{"compound": "SiO2/Si(111) interface", "system": "Si dangling bond (backed by two O and one Si) with added F (charge 0; 1.6 Å into the amorphous SiO2 from the interface; nearest its centre are F at 0.8 Å, Si at 0.8 Å and O at 2.0 Å) in a stack", "method": "PBEsol on HSE06 geometries", "remark": "atoms' shifts narrowly missed their lab check; one small model of the interface", "defect-induced O 1s BE shift in the initial-state approximation (one atom, 3.5 Å from the defect center) [eV]": 0.04, "defect-induced O 1s BE shift in the initial-state approximation (one atom, 3.6 Å from the defect center) [eV]": 0.05, "defect-induced initial-state O 1s binding-energy shift averaged over 2 atoms 3.7 Å from the defect center [eV]": 0.00, "defect-induced Si 2p BE shift in the initial-state approximation (one atom, 3.8 Å from the defect center) [eV]": 0.06, "defect-induced Si 2p BE shift in the initial-state approximation (one atom, 3.9 Å from the defect center) [eV]": 0.07, "defect-induced Si 2p BE shift in the initial-state approximation (one atom, 4.1 Å from the defect center) [eV]": 0.02}
{"compound": "amorphous Al2O3 film on amorphous SiO2", "system": "interstitial H (charge -1; 3.8 Å into the amorphous SiO2 from the interface; nearest its centre are H at 0.0 Å, Si at 1.5 Å and O at 2.5 Å) in a stack", "method": "PBEsol on HSE06 geometries", "remark": "atoms' shifts narrowly missed their lab check; one small model of the interface; atoms move off their sites", "defect-induced O 1s BE shift in the initial-state approximation (one atom, 4.0 Å from the defect center) [eV]": -0.28, "defect-induced Si 2p BE shift in the initial-state approximation (one atom, 4.0 Å from the defect center) [eV]": -0.71, "defect-induced Si 2p BE shift in the initial-state approximation (one atom, 4.1 Å from the defect center) [eV]": -0.87}
{"compound": "nitrided SiO2 on Si0.75Ge0.25(110) pseudomorphic to Si", "system": "Si dangling bond (backed by two Si and one Ge) (charge -1; 0.3 Å into the Si0.75Ge0.25 from the interface; nearest its centre are Si at 0.0 Å, Si at 2.3 Å and Si at 2.4 Å) in a stack", "method": "PBEsol on HSE06 geometries", "remark": "atoms' shifts narrowly missed their lab check; one small model of the interface", "defect-induced O 1s BE shift in the initial-state approximation (one atom, 3.6 Å from the defect center) [eV]": -0.30, "defect-induced Si 2p BE shift in the initial-state approximation (one atom, 3.8 Å from the defect center) [eV]": -0.37, "defect-induced O 1s BE shift in the initial-state approximation (one atom, 3.8 Å from the defect center) [eV]": -0.39, "defect-induced initial-state Si 2p binding-energy shift averaged over 2 atoms 3.9 Å from the defect center [eV]": -0.34, "defect-induced initial-state O 1s binding-energy shift averaged over 2 atoms 4.0 Å from the defect center [eV]": -0.30, "defect-induced Si 2p BE shift in the initial-state approximation (one atom, 4.0 Å from the defect center) [eV]": -0.37}
{"compound": "amorphous HfO2 film with Ti3AlC(001) top and bottom electrodes", "system": "Cl on O's site (1.9 Å into the amorphous HfO2 from the electrode's outer plane; nearest its centre are Cl at 0.0 Å, Al at 2.2 Å and Hf at 2.6 Å) in a stack", "method": "PBEsol on r²SCAN geometries", "remark": "atoms' shifts narrowly missed their lab check; one small model of the interface; the stack's own moments are left out", "defect-induced ΔEB(O 1s) (initial state, one atom 3.2 Å from the defect center, 3rd highest of 3 distinct values there) [eV]": 0.02, "defect-induced O 1s core-level binding energy shift (initial-state approximation, single atom at 3.2 Å from the defect centre, 2nd highest in value of 3 groups there) [eV]": 0.18, "defect-induced ΔEB(O 1s) (initial state, one atom 3.2 Å from the defect center, highest of 3 distinct values there) [eV]": 0.27, "defect-induced Hf 4f BE shift in the initial-state approximation (one atom, 3.2 Å from the defect center) [eV]": 0.12, "defect-induced O 1s BE shift in the initial-state approximation (one atom, 3.3 Å from the defect center) [eV]": 0.07, "defect-induced Ti 2p BE shift in the initial-state approximation (one atom, 3.3 Å from the defect center) [eV]": 0.10}
{"compound": "amorphous Al2O3 film on amorphous InGa3Zn2O8", "system": "interstitial O (charge -2; 2.8 Å into the amorphous Al2O3 from the interface; nearest its centre are O at 0.0 Å, Al at 1.8 Å and Al at 1.9 Å) in a stack", "method": "PBEsol on HSE06 geometries", "remark": "atoms' shifts narrowly missed their lab check; one small model of the interface; includes a wider rearrangement of the stack", "defect-induced O 1s BE shift in the initial-state approximation (one atom, 3.5 Å from the defect center) [eV]": -0.31, "defect-induced O 1s BE shift in the initial-state approximation (one atom, 3.6 Å from the defect center) [eV]": -0.33, "defect-induced O 1s BE shift in the initial-state approximation (one atom, 3.7 Å from the defect center) [eV]": -0.92}
{"compound": "o-phase Hf0.5Zr0.5O2(100) on an amorphous SiO2 layer", "system": "interstitial H (charge -1; 4.2 Å into the orthorhombic Hf0.5Zr0.5O2 from the interface; nearest its centre are H at 0.0 Å, Zr at 1.9 Å and Hf at 2.0 Å) in a stack", "method": "PBEsol on HSE06 geometries", "remark": "atoms' shifts narrowly missed their lab check; one small model of the interface; the alloy is an ordered stand-in", "defect-induced initial-state O 1s binding-energy shift averaged over 2 atoms 2.5 Å from the defect center [eV]": -0.15, "defect-induced Zr 3d BE shift in the initial-state approximation (one atom, 2.5 Å from the defect center) [eV]": -0.08, "defect-induced Zr 3d BE shift in the initial-state approximation (one atom, 2.9 Å from the defect center) [eV]": -0.05, "defect-induced Zr 3d BE shift in the initial-state approximation (one atom, 3.0 Å from the defect center) [eV]": -0.09, "defect-induced Hf 4f BE shift in the initial-state approximation (one atom, 3.3 Å from the defect center) [eV]": -0.18, "defect-induced O 1s BE shift in the initial-state approximation (one atom, 3.3 Å from the defect center) [eV]": -0.13}
{"compound": "nitrided SiO2 on 4H-SiC(11-20)", "system": "interstitial H (charge +1; at the interface; nearest its centre are H at 0.0 Å, N at 1.0 Å and O at 2.3 Å) in a stack", "method": "PBEsol on HSE06 geometries", "remark": "atoms' shifts narrowly missed their lab check; one small model of the interface", "defect-induced O 1s BE shift in the initial-state approximation (one atom, 3.0 Å from the defect center) [eV]": 0.68, "defect-induced C 1s BE shift in the initial-state approximation (one atom, 3.1 Å from the defect center) [eV]": 0.55, "defect-induced Si 2p BE shift in the initial-state approximation (one atom, 3.1 Å from the defect center) [eV]": 0.55, "defect-induced N 1s BE shift in the initial-state approximation (one atom, 3.2 Å from the defect center) [eV]": 0.60, "defect-induced C 1s BE shift in the initial-state approximation (one atom, 3.2 Å from the defect center) [eV]": 0.58, "defect-induced initial-state Si 2p binding-energy shift averaged over 2 atoms 3.4 Å from the defect center [eV]": 0.46}
{"compound": "monoclinic HfO2(010) film with W(110) top and bottom electrodes and 5.6 × 10¹⁴ cm⁻² of extra oxygen", "system": "O vacancy (1.8 Å into the monoclinic HfO2(010) from the electrode's outer plane; nearest its centre are W at 2.0 Å, Hf at 2.0 Å and Hf at 2.2 Å) in a stack", "method": "PBEsol on r²SCAN geometries", "remark": "atoms' shifts narrowly missed their lab check; one small model of the interface", "defect-induced O 1s BE shift in the initial-state approximation (one atom, 3.4 Å from the defect center) [eV]": -0.74, "defect-induced O 1s BE shift in the initial-state approximation (one atom, 3.6 Å from the defect center) [eV]": -0.30, "defect-induced W 4f BE shift in the initial-state approximation (one atom, 3.7 Å from the defect center) [eV]": -0.08, "defect-induced O 1s BE shift in the initial-state approximation (one atom, 3.7 Å from the defect center) [eV]": 0.00, "defect-induced Hf 4f BE shift in the initial-state approximation (one atom, 3.8 Å from the defect center) [eV]": -0.08}
{"compound": "amorphous Al2O3 on amorphous InGaZnO4", "system": "O vacancy with added S (charge +2; 0.7 Å into the amorphous InGaZnO4 from the interface; nearest its centre are S at 0.0 Å, O at 1.7 Å and In at 2.4 Å) in a stack", "method": "PBEsol on HSE06 geometries", "remark": "atoms' shifts narrowly missed their lab check; one small model of the interface; includes a wider rearrangement of the stack; atoms move off their sites", "defect-induced O 1s BE shift in the initial-state approximation (one atom, 3.3 Å from the defect center) [eV]": 0.26, "defect-induced Al 2p BE shift in the initial-state approximation (one atom, 3.3 Å from the defect center) [eV]": 0.30, "defect-induced Ga 2p BE shift in the initial-state approximation (one atom, 3.5 Å from the defect center) [eV]": 0.31, "defect-induced Zn 2p BE shift in the initial-state approximation (one atom, 3.5 Å from the defect center) [eV]": 0.19}
{"compound": "amorphous HfO2 film on amorphous SiO2", "system": "O vacancy with added 2 H (charge -2; 1.1 Å into the amorphous HfO2 from the interface; nearest its centre are H at 0.9 Å, H at 1.1 Å and Hf at 1.6 Å) in a stack", "method": "PBEsol on HSE06 geometries", "remark": "atoms' shifts narrowly missed their lab check; one small model of the interface", "defect-induced O 1s BE shift in the initial-state approximation (one atom, 3.0 Å from the defect center) [eV]": -0.74, "defect-induced Hf 4f BE shift in the initial-state approximation (one atom, 3.0 Å from the defect center) [eV]": -0.31, "initial-state O 1s core-level binding-energy shift from the defect, 2-atom mean at 3.1 Å from the defect's centre, sort ranked 3rd highest in value of 3 there [eV]": -0.62, "defect-induced O 1s core-level binding energy shift (initial-state approximation, single atom at 3.1 Å from the defect centre, 2nd highest in value of 3 groups there) [eV]": -0.54, "defect-induced ΔEB(O 1s) (initial state, one atom 3.1 Å from the defect center, highest of 3 distinct values there) [eV]": -0.36, "defect-induced O 1s BE shift in the initial-state approximation (one atom, 3.2 Å from the defect center) [eV]": -0.76}
{"compound": "amorphous Al2O3 film on amorphous In3GaZn2O8", "system": "O vacancy (charge +2; 0.4 Å into the amorphous Al2O3 from the interface; nearest its centre are O at 1.8 Å, Zn at 1.9 Å and Al at 2.4 Å) in a stack", "method": "PBEsol on HSE06 geometries", "remark": "atoms' shifts narrowly missed their lab check; one small model of the interface; includes a wider rearrangement of the stack", "initial-state O 1s BE shift due to the defect for the atom with the higher of 2 distinct values 2.7 Å from its center [eV]": 0.65, "defect-induced O 1s BE shift in the initial-state approximation (one atom, 2.8 Å from the defect center) [eV]": 0.48, "defect-induced O 1s BE shift in the initial-state approximation (one atom, 2.9 Å from the defect center) [eV]": 0.41, "defect-induced Al 2p BE shift in the initial-state approximation (one atom, 3.0 Å from the defect center) [eV]": 0.56, "defect-induced Al 2p BE shift in the initial-state approximation (one atom, 3.2 Å from the defect center) [eV]": 0.46, "change in O 1s binding energy on introducing the defect (initial-state model, single atom, lower in value of 2 kinds of site 3.2 Å from the defect centre) [eV]": 0.30}
{"compound": "amorphous HfO2 on amorphous In3GaZn2O8", "system": "W on In's site with added H (charge +4; 4.5 Å into the amorphous In3GaZn2O8 from the interface; nearest its centre are O at 1.3 Å, W at 1.5 Å and H at 1.5 Å) in a stack", "method": "PBEsol on HSE06 geometries", "remark": "atoms' shifts narrowly missed their lab check; one small model of the interface; includes a wider rearrangement of the stack", "defect-induced O 1s BE shift in the initial-state approximation (one atom, 1.3 Å from the defect center) [eV]": 1.17, "defect-induced O 1s BE shift in the initial-state approximation (one atom, 1.7 Å from the defect center) [eV]": 1.66, "defect-induced O 1s BE shift in the initial-state approximation (one atom, 2.0 Å from the defect center) [eV]": 1.76, "defect-induced O 1s BE shift in the initial-state approximation (one atom, 2.2 Å from the defect center) [eV]": 0.71, "defect-induced O 1s BE shift in the initial-state approximation (one atom, 2.5 Å from the defect center) [eV]": 1.40, "defect-induced Zn 2p BE shift in the initial-state approximation (one atom, 2.6 Å from the defect center) [eV]": 1.22}
{"compound": "HfO2 on Si(001)", "system": "Si dangling bond (backed by three Si) (charge 0; spin moment 1 μB; 0.7 Å into the Si from the interface; nearest its centre are Si at 0.0 Å, Si at 2.3 Å and Si at 2.3 Å) in a stack", "method": "PBEsol on HSE06 geometries", "remark": "atoms' shifts narrowly missed their lab check; one small model of the interface", "defect-induced O 1s BE shift in the initial-state approximation (one atom, 4.1 Å from the defect center) [eV]": -0.01, "defect-induced Si 2p BE shift in the initial-state approximation (one atom, 4.1 Å from the defect center) [eV]": 0.01}